DFT results

Compound, Symmetry, Method, DOS near EF (about ±0.2 eV) [states/eV per atom]
HfTiMo2Si4, "Pm, no. 6", hybrid DFT (HSE06), 0.220